Calculated properties

Formula & Theory & Hole barrier from GaP into Mg$_2$V$_2$O$_7$ [eV] & Electron barrier from Mg$_2$V$_2$O$_7$ into GaP [eV] \\
\hline
GaP(110)/Mg$_2$V$_2$O$_7$(001) & r2SCAN+rVV10 with HSE06 band edges & 3.48 & 1.47 \\